Calculated properties

Compound  Space group  System  Functional  Remark  Result
scandium monosilicide  Pnma, no. 62  -  HSE06  -  density of electronic states g(E) within roughly 0.2 eV on either side of the Fermi level 0.363 states/eV per atom
Cr4Al (110) surface  I4/m, no. 87  9.0 Å thick film  rMGGAC  -  density of electronic states g(E) within roughly 0.2 eV on either side of the Fermi level 0.618 states/eV per atom
Y8InSe4 (101) surface  I4/m, no. 87  3.8 Å thick film  PBEsol  -  density of electronic states g(E) within roughly 0.2 eV on either side of the Fermi level 1.513 states/eV per atom
Ba2PtAuAl4 (010) surface  Amm2, no. 38  6.4 Å thick film  PBEsol  -  density of electronic states g(E) within roughly 0.2 eV on either side of the Fermi level 0.600 states/eV per atom
Ni6AuZn5 (001) surface  P2/m, no. 10  12.5 Å thick film  r²SCAN+rVV10  doubtful: the cells may differ in a second way, such as a distortion that only some of them made, so their differences needn't come from the stated change  density of electronic states g(E) within roughly 0.2 eV on either side of the Fermi level 0.437 states/eV per atom
NiAlNO (101) surface  P4/nmm, no. 129  12.5 Å thick film  LDA  -  density of electronic states g(E) within roughly 0.2 eV on either side of the Fermi level 0.300 states/eV per atom
La5Ir2Zn5  -  thin (100)-oriented layer, roughly 12 angstroms thick, using the ordered phase's crystallographic axes  HSE06  -  density of electronic states g(E) within roughly 0.2 eV on either side of the Fermi level 0.668 states/eV per atom
LaFeSi2  Cmcm  (001) surface, 10.0 Å film  r2SCAN  -  density of electronic states g(E) within roughly 0.2 eV on either side of the Fermi level 0.549 states/eV per atom; electron spin polarization in an energy window around EF -21.67 %; largest on-site spin moment 2.310 Bohr magnetons
ScPdSi  -  (11-20) film, about 11 Å thick (on the ordered crystal's own axes), with Ni for the outermost Pd  HSEsol  -  density of electronic states g(E) within roughly 0.2 eV on either side of the Fermi level 0.348 states/eV per atom
BaAu2BiSb (100) surface  P4/nmm, no. 129  4.9 Å thick film  r²SCAN+rVV10  -  density of electronic states g(E) within roughly 0.2 eV on either side of the Fermi level 0.260 states/eV per atom
Sc3RuPt2 (10-10) surface  P-3m1, no. 164  11.8 Å thick film  r2SCAN  doubtful  density of electronic states g(E) within roughly 0.2 eV on either side of the Fermi level 0.486 states/eV per atom
Ta4N5  -  thin (100)-oriented layer, ~14 Å thick, outermost N replaced by O  HSE06  -  density of electronic states g(E) within roughly 0.2 eV on either side of the Fermi level 0.227 states/eV per atom
RuRh2Pd (110) surface  P4/mmm, no. 123  5.7 Å thick film  HSE06  doubtful  density of electronic states g(E) within roughly 0.2 eV on either side of the Fermi level 0.891 states/eV per atom
epsilon-Au3In (001) surface  -  5.1 Å thick film  r²SCAN+SOC  -  density of electronic states g(E) within roughly 0.2 eV on either side of the Fermi level 0.389 states/eV per atom
VPt4  I4/m  (110) surface, 13.0 Å film  BEEF-vdW  -  density of electronic states g(E) within roughly 0.2 eV on either side of the Fermi level 1.248 states/eV per atom
Mo2CoNi2Si4 (10-10) surface  P-3m1, no. 164  9.8 Å thick film  HSEsol  -  density of electronic states g(E) within roughly 0.2 eV on either side of the Fermi level 0.443 states/eV per atom
UCuPO (100) surface  P4/nmm, no. 129  7.4 Å thick film  LDA+U  -  density of electronic states g(E) within roughly 0.2 eV on either side of the Fermi level 0.121 states/eV per atom; electron spin polarization in an energy window around EF 57.88 %; largest on-site spin moment 1.711 Bohr magnetons
WRh3  P63/mmc  (10-10) surface, 4.7 Å film  r²SCAN+SOC  -  density of electronic states g(E) within roughly 0.2 eV on either side of the Fermi level 1.387 states/eV per atom
CaIr2Zn4  I4/mmm, no. 139  -  r2SCAN  -  density of electronic states g(E) within roughly 0.2 eV on either side of the Fermi level 0.487 states/eV per atom
PdCu5Zn6 (010) surface  Cmmm, no. 65  17.2 Å thick film  HSE06  -  density of electronic states g(E) within roughly 0.2 eV on either side of the Fermi level 0.257 states/eV per atom
SrNi4In2 (101) surface  I4/mcm, no. 140  8.3 Å thick film  mBEEF  -  density of electronic states g(E) within roughly 0.2 eV on either side of the Fermi level 0.772 states/eV per atom
CuTiGe (11-20) surface  P63mc, no. 186  6.1 Å thick film  r2SCAN  -  density of electronic states g(E) within roughly 0.2 eV on either side of the Fermi level 0.738 states/eV per atom
Zr6CO2  -  thin (10-10)-oriented layer, slab thickness of about 15 Å, indexed in the ordered cell, O atoms nearest the surface replaced with N  HSEsol  -  density of electronic states g(E) within roughly 0.2 eV on either side of the Fermi level 0.522 states/eV per atom
Pt2Cu  R-3m, no. 166  -  r2SCAN  -  density of electronic states g(E) within roughly 0.2 eV on either side of the Fermi level 0.842 states/eV per atom; average Fermi velocity 5.393 10⁵ m/s